Computed values

Calculations on rhombohedral In1 N7 Sc5 Y1 (R3m, No. 160) with r²SCAN yield a V/N of 12.0 Å^3/atom.

Calculations on monoclinic ordered LiMgIn0.5Ga0.5O3 (C2, No. 5) with r²SCAN yield a lowest ω_opt(Γ) (< 0 if imaginary) of 165.4 cm-1.

Calculations on tetragonal Ag1 Cs1 Mg1 Te2 (I-4m2, No. 119) with TASK yield a me* of 0.27 m0.

With WC, we obtain for K2Te (Fm-3m) (+4.5% uniaxial strain along [001]) a strain-induced change in total energy of 5.617 meV per atom and a uniaxial stress σ (positive in tension) of 0.926 GPa.